Calculated properties

At the optB88-vdW level, K2PdCl4 (space group P4/mmm) (remark: doubtful) shows a hole effective mass mh* harmonically averaged over directions of 2.709 m_e.
At the PBEsol level, RbPb2I5 (space group I4/mcm) shows a hole effective mass mh* harmonically averaged over directions of 0.895 m_e.
At the PBE level, NaAgTaNbO6 (space group R3) (remark: doubtful) shows a hole effective mass mh* harmonically averaged over directions of 2.257 m_e.
According to r2SCAN+D3(BJ), gamma-CuBr (space group F-43m) has a hole effective mass mh* harmonically averaged over directions of 0.626 m_e. In experiments on CuBr (F-43m), the hole mass is 1.4 m_e.
At the r²SCAN level, Hf2Pt2S7Se (space group Cm) shows a hole effective mass mh* harmonically averaged over directions of 0.719 m_e.
At the GFN1-xTB (tight binding) level, 8H-SiC (space group P6_3mc) ((0001)-plane biaxial strain: +1.6%) shows a hole effective mass mh* harmonically averaged over directions of 0.738 m_e, an E_strained − E_unstrained of 8.629 meV atom⁻¹ and a direction-averaged in-plane stress σip (positive for tension) of 7.455 GPa. Experiment gives unstrained SiC (6H, P63mc) a hole mass of 1 m_e.
According to mBJ, NaZnCO3F (space group P-6m2) (at a pressure of 4 GPa) (remark: doubtful) has a hole effective mass mh* harmonically averaged over directions of 4.118 m_e.
According to PBE, KBiTi2O6 (space group Amm2) has a hole effective mass mh* harmonically averaged over directions of 1.598 m_e.
According to PBEsol, ordered Sn0.25Si0.75O2 (space group C2) (remark: doubtful) has a hole effective mass mh* harmonically averaged over directions of 3.944 m_e.
According to rev-vdW-DF2, InB2N3 (space group Amm2) (remark: doubtful: the gap is so narrow that the bands may be inverted) has a hole effective mass mh* harmonically averaged over directions of 0.587 m_e.
At the PBE level, Zn3Ga2O6 (space group R3m) (shear strain of +1.5% between the [11-20] and [1-100] directions) shows a hole effective mass mh* harmonically averaged over directions of 0.963 m_e, an E_strained − E_unstrained of 0.320 meV atom⁻¹ and a shearing stress (τ) of 0.586 GPa.
According to r²SCAN, K2Se (space group Fm-3m) (at the lattice parameters of K2Te) (remark: doubtful) has a hole effective mass mh* harmonically averaged over directions of 3.619 m_e.
According to PBE, ScAl2BN4 (space group P3m1) has a hole effective mass mh* harmonically averaged over directions of 1.025 m_e.
According to PBE, ordered Cd0.5Zn0.5MnTe2 (space group R3m) (uniaxially strained by +1.6% along [11-20], zero transverse strain) has a hole effective mass mh* harmonically averaged over directions of 0.166 m_e, a maximum site-projected spin moment of 4.305 μ_B, an E_strained − E_unstrained of 1.469 meV atom⁻¹ and a stress along the uniaxial loading direction (positive for tension) of 0.932 GPa.
At the optB86b-vdW level, a freestanding sheet of HfSn3Se6S2 (+1.5% equibiaxial in-plane strain) (remark: doubtful) shows a hole effective mass mh* harmonically averaged over directions of 0.444 m_e.
At the r²SCAN level, hexagonal Li3Sb (space group P63/mmc) shows a hole effective mass mh* harmonically averaged over directions of 0.474 m_e.
At the PBEsol level, calcite-type InBO3 ((10-10)-plane biaxial strain: -1.5%) shows a hole effective mass mh* harmonically averaged over directions of 1.452 m_e, an E_strained − E_unstrained of 4.034 meV atom⁻¹ and a direction-averaged in-plane stress σip (positive for tension) of -3.954 GPa.
At the PBEsol level, HfSiO4 (space group P-3m1) (at a pressure of 0.5 GPa) shows a hole effective mass mh* harmonically averaged over directions of 1.334 m_e.
According to PBEsol, Ta2S5 (space group Pbam) (remark: doubtful) has a hole effective mass mh* harmonically averaged over directions of 0.964 m_e.
At the PBEsol level, AlNbO4 (space group P-4m2) (remark: doubtful) shows a hole effective mass mh* harmonically averaged over directions of 1.038 m_e.
At the r²SCAN level, KSbS2 (space group R-3m) (remark: doubtful) shows a hole effective mass mh* harmonically averaged over directions of 1.253 m_e.
According to vdW-DF-cx, ordered CdTe0.5Se0.5 (space group Cm) has a hole effective mass mh* harmonically averaged over directions of 0.177 m_e.
According to revPBE, Na2In2GeS6 (space group Cc) (+2.25% uniaxial deformation along [100]) (remark: doubtful) has a hole effective mass mh* harmonically averaged over directions of 1.430 m_e.
According to PW91, Sr2InVO6 (space group Fm-3m) (remark: doubtful) has a hole effective mass mh* harmonically averaged over directions of 1.229 m_e.
According to r²SCAN, ordered GaP0.2As0.8 (space group R3m) has a hole effective mass mh* harmonically averaged over directions of 0.144 m_e.
At the AM05 level, layered perovskite LiLaNb2O7 (space group I-4m2) shows a hole effective mass mh* harmonically averaged over directions of 1.488 m_e.
At the r²SCAN level, a freestanding sheet of CdBr2 (remark: doubtful) shows a hole effective mass mh* harmonically averaged over directions of 1.523 m_e.
At the PBE+U level, GeCO4 (space group F-43m) (remark: doubtful) shows a hole effective mass mh* harmonically averaged over directions of 1.944 m_e.
According to PBEsol, ordered Cs1.5Rb0.5PtCl6 (space group P-4m2) (shear strain of +4.5% between the [001] and [100] directions) (remark: doubtful) has a hole effective mass mh* harmonically averaged over directions of 3.546 m_e.
According to LDA, ordered W0.2Mo0.8S2 (space group Cm) has a hole effective mass mh* harmonically averaged over directions of 0.665 m_e.
At the PBE level, YIn2Al2N5 (space group Cm) shows a hole effective mass mh* harmonically averaged over directions of 1.567 m_e.
At the PBE+D3(BJ) level, InGaZnO4 (space group R3m) (+0.5% uniaxial deformation along [11-20]) shows a hole effective mass mh* harmonically averaged over directions of 0.972 m_e, an E_strained − E_unstrained of 0.141 meV atom⁻¹ and a stress along the uniaxial loading direction (positive for tension) of 0.735 GPa.